Computed values

PET-OMat-S (machine-learned potential) predicts that GeSb2SeTe3 (space group R3m) (remark: doubtful: it includes the strain energy of another functional's geometry) has a formation energy of -0.12 eV/atom. r2SCAN predicts that Mg3Al (space group P6_3/mmc) has a volume of 20.5 Å³/atom. PBE+D3 gives ordered Cd2Sn0.5Si0.5O4 (space group P2/m) (remark: doubtful: the cell and its end members may not have kept one structure) an energy of mixing from Cd2SnO4 and Cd2SiO4 in the Pbam structure of 25.05 meV/atom. PBEsol predicts that the (10-10) surface of FeCo2Si6 (space group P-3m1) (9.8 Å film) (remark: doubtful) has a density of states within about 0.2 eV of the Fermi level of 0.648 states/eV per atom.